Q: What does DFT (PBEsol) give for AgAuIn2 (space group Cmmm)?
A: The density of states N(E) averaged over approximately EF ± 0.2 eV is 0.286 states/eV per atom and the average electron speed at the Fermi level is 10.42 10⁵ m/s.

Task: estimate the DFT (PBE) result for V6FeNi (space group Pm-3) (remark: doubtful: the average over energy may be far from the value at the Fermi level itself, and can even change the other way).
Answer: density of states N(E) averaged over approximately EF ± 0.2 eV 0.866 states/eV per atom